Calculated properties

Within DFT-r2SCAN, Cu2CoO5 (C2/c, #15) (species: O2, start: crystal) is found to have a mass that the first step gives off as O2 of 6.0 %.
Within r2SCAN+U, Li3Mn3Ti2O10 (P-1, #2) is found to have a mass that the first step gives off as O2 of 1.2 %.